First-principles data

1. 4Hb-tantalum(IV) selenide, Au-for-Ta substitution (AuTa) (site 2 of 2), on 1 of 12 sublattice sites: SevenNet-l3i5 (machine-learned potential) (remark: doubtful: it includes the strain energy of another functional's geometry) substitutional energy 2.6 eV
2. PbSrNa2Cl6 (R3, rhombohedral): HSE06 calculated widest DOS gap near the Fermi level EF 5.352 eV, calculated ε(lowest unoccupied) − ε(highest occupied) 5.352 eV
3. MgY2ScC (P4/mmm), neutral Mg-on-Y antisite, 40-atom cell, from the pure elements: r2SCAN+SOC (remark: doubtful: it includes the strain energy of another functional's geometry) E_f 1.2 eV
4. caesium hexachloroniobate(V) (CsNbCl6) (R-3m, rhombohedral), Sn-for-Nb substitution (SnNb), on 1 of 4 sublattice sites: HSE06 (remark: doubtful: it includes the strain energy of another functional's geometry) substitutional energy 4.7 eV
5. PdPt3LaB (P-31m, trigonal), neutral B vacancy (VB), supercell size: 36 atoms, reference: pure elements: r2SCAN E_f 0.6 eV
6. iodide of Millon's base (Hg2NI): SOGGA formation energy per atom 0.2 eV per atom
7. RbCs2I3 (Immm, orthorhombic), (100) surface, 8.0 Å thick layer: HSE06 electron affinity (EA) 1.5 eV
8. Hf8Ni3Ge (P422): r2SCAN D_calc 12.81 g/cc, average nearest-neighbor distance 2.671 Å, cell length a 6.456 Å, cell length c 5.212 Å, average bond length from Ge to its 10 closest atoms 2.760 Å, average bond length from Ni to its 10 closest atoms 2.709 Å
9. MoZrTi2Se8, neutral Ti vacancy (VTi) in a sheet, calculated in a cell of 24 atoms: PBEsol near-Fermi-level density of states (DOS, window half-width ≈ 0.4 eV) 0.411 states/eV per atom, net μ_spin per cell 0.000 Bohr magnetons, largest on-site spin moment 0.000 Bohr magnetons
10. ScV2Ga4 (I4/mmm), (101) surface, 4.0 Å film: r2SCAN average nearest-neighbor distance 2.459 Å, vertical distance between the film's topmost and bottommost nuclei 2.541 Å, shortest interatomic distance d_min 1.883 Å
11. Al6P4AsSb (Pm, monoclinic), neutral P vacancy (VP) (site 2 of 4), calculated in a cell of 48 atoms: PBEsol net μ_spin per cell 1 Bohr magnetons, largest on-site spin moment 0.107 Bohr magnetons
12. AlMg3Co6Si2 (Immm, orthorhombic): PBEsol bulk elastic modulus 171 GPa
13. Al2SrTe4, (100)-oriented film, slab thickness of about 12 Å, indexed in the ordered cell, Te atoms nearest the surface replaced with Se: r2SCAN electron affinity (EA) 3.3 eV
14. dimagnesium silicate (Mg2SiO4) (P-3m1, trigonal), Mn-for-Mg substitution (MnMg) (site 1 of 2), on 1 of 12 sublattice sites: HSE06 (remark: doubtful: it includes the strain energy of another functional's geometry) substitutional energy 1.6 eV
15. PtSc6S2 (P-62m, hexagonal): r2SCAN formation energy per atom -1.1 eV per atom
16. Cu3Au-type SnNi3, Al-for-Sn substitution (AlSn), on 1 of 8 sublattice sites: BEEF-vdW near-Fermi-level density of states (DOS, window half-width ≈ 0.4 eV) 1.006 states/eV per atom